Calculated properties

reaction Rh(acac)(CO)2* + O* → Rh(CO)2* + CH3C(O)2CHC(CH3)O* on Rh(111) precovered with 5.1 O per nm², 1.57 nm² cell, acac: acetylacetonate
functional: rev-vdW-DF2
remark: the barrier may be too low, as DFT didn't follow the whole path; DFT didn't follow the whole path
Rh-O bond length in the transition state (breaking bond): 2.08 Å
r(C···O) of the newly forming bond in the transition structure: 1.71 Å
absolute value of the transition-state imaginary frequency, frozen slab: 326 cm-1
Bader charge on the adsorbate in the transition state (net): -0.78 e
zero-point energy correction to the forward activation energy: -0.06 eV